Computed values

* Pt10CuNi (P2/m): r2SCAN average nearest-neighbor distance at the 10-coordinate Cu site 2.677 angstrom